Calculated properties

When AlS4Se4Ti4 [F-43m, no. 216] is calculated with r2SCAN, the energy offset ΔE to the next same-spin valence band is 0.03 eV.
We ran r²SCAN+U on Cl7K3Ni2 [I4/mmm, no. 139] and found that its energy offset ΔE to the next same-spin valence band is 0.00 eV.
When AmCl6Rb [C2/m, no. 12] is calculated with r²SCAN+rVV10, the energy offset ΔE to the next same-spin valence band is 0.05 eV.
We ran r2SCAN on CuLa2O6Ti [P21/c, no. 14] and found that its energy offset ΔE to the next same-spin valence band is 0.00 eV.